Computed values

## aluminum selenide AlSe (C2/m), 2D sheet, 5-layer
DFT (LDA) results
cleavage energy Ecl: 0.17 J/m^2

## Ba2H3NO6 (P-62m)
DFT-r2SCAN results
calculated max. energy gap near EF: 3.049 eV
calculated E_LUMO − E_HOMO: 3.049 eV

## Sn2S3Te (Imm2), (110) surface, 5.4 Å film
DFT-PBEsol results
ionization potential (IP): 4.76 eV

## As4CdIn4S (R3m), (11-20) surface, 4.3 Å thin film
PBE+D3(BJ) results
calculated min. direct gap: 1.530 eV

## tantalum tungsten vanadium oxide Ta2WVO8 (P2/m)
DFT (LDA) results
magnetic moment: 0.14 μ_B/atom

## beta-N4Si3, (0001) surface, 7.3 Å thin film
LAK results
electron affinity: 3.60 eV
experiment: N4Si3 (amorphous): electron affinity 2.1 eV

## MnFe2Co (P4mm)
DFT-PBEsol results
magnetic moment: 1.96 μ_B/atom

## TiPBr, neutral P-on-Ti antisite in a sheet, 36-atom cell, from the pure elements
PET-OMat-S (machine-learned potential) results
defect formation energy: 1.95 eV